{"compound": "clean RuAl(110)", "system": "surface Ru atom (bonded to H, 6 Al and 4 Ru, and to C of the adsorbate; 0.1 Å above the adsorbate-free surface's top heavy atom; one of 2 alike) beside reacted InMe3 (split into CH3In (on Al and Ru) and 2 × CH3 (on Al and Ru)), adsorbed at a surface density of 1.00 × 10¹⁴ per cm²", "method": "r2SCAN on r2SCAN+rVV10 geometries", "remark": "other products may be lower", "ground-state q_Bader(Ru) [e]": -1.57, "final-state partial charge on Ru from Bader analysis, including the charge of the core hole [e]": -1.43, "initial-state ΔBE(Ru 3d5/2) range across like atoms (max − min) [eV]": 0.08}
{"compound": "bare (0001)-oriented ruthenium surface", "system": "surface Ru atom (bonded to 9 Ru, and to Cl of the adsorbate; level with the adsorbate-free surface's top heavy atom; one of 8 alike) beside the adsorbed product of the step MoCl4* → MoCl3* + Cl* (earlier: MoCl5 dissociates at its bond to Cl), adsorbed at a surface density of 0.99 × 10¹⁴ per cm²", "method": "r2SCAN on r2SCAN+rVV10 geometries", "remark": "the product may have lower forms", "ground-state q_Bader(Ru) [e]": 0.07, "final-state partial charge on Ru from Bader analysis, including the charge of the core hole [e]": -0.21, "initial-state ΔBE(Ru 3d5/2) range across like atoms (max − min) [eV]": 0.13}